DFT results

We ran r2SCAN on the (11-20) surface of Sc2AuZn16 (R3m) and found that its E_surf is 1.19 J/m2.
When the (011) surface of Sc7Pt2S2 (Imm2, orthorhombic) is calculated with r2SCAN, the E_surf is 0.98 J/m2.
We ran r2SCAN on the (130) surface of Sc4GeS2 (Cmcm) and found that its E_surf is 0.91 J/m2.
When the (01-12) surface of Li4Sn3S8 (R-3m, rhombohedral) is calculated with r2SCAN, the E_surf is 0.42 J/m2.
We ran r2SCAN on the (110) surface of BaLaGa3O7 (Cmm2) and found that its E_surf is 1.43 J/m2.
When the (101) surface of LiBa8Ag7Te8F8 (I-4m2) is calculated with r²SCAN+rVV10, the E_surf is 0.64 J/m2.
We ran r2SCAN on the (011) surface of La2In3Sn3 (Pmmm, orthorhombic) and found that its E_surf is 0.75 J/m2.
When the (110) surface of Er6Cu16Al7 (Fm-3m, cubic) is calculated with r2SCAN, the E_surf is 1.54 J/m2.
We ran r2SCAN on the (20-1) surface of Ca8Ta11AsO38 (P2, monoclinic) (remark: perhaps lowered by a distortion) and found that its E_surf is 1.00 J/m2.
When the (111) surface of pyrochlore Y2Ti2O7 (Fd-3m) is calculated with r²SCAN+rVV10 (remark: may be polar), the E_surf is 1.65 J/m2.
We ran r²SCAN+rVV10 on the (100) surface of AuCu3-type ScIn3 (Pm-3m) and found that its E_surf is 0.98 J/m2.
When the (11-26) surface of Ti2TaMo2 (R-3m, rhombohedral) is calculated with r2SCAN, the E_surf is 2.68 J/m2.
We ran r2SCAN on the (20-21) surface of MgRh6SiAs3 (P-6m2, hexagonal) and found that its E_surf is 1.41 J/m2.
When the (210) surface of Zn2Si2As3P (C2, monoclinic) is calculated with r2SCAN, the E_surf is 0.86 J/m2.
We ran r²SCAN+U+rVV10 on the (011) surface of copper(II) chromate (Cmcm, orthorhombic) and found that its E_surf is 0.63 J/m2.
When the (01-12) surface of Pd4Ag (R-3m) is calculated with r2SCAN, the E_surf is 1.52 J/m2.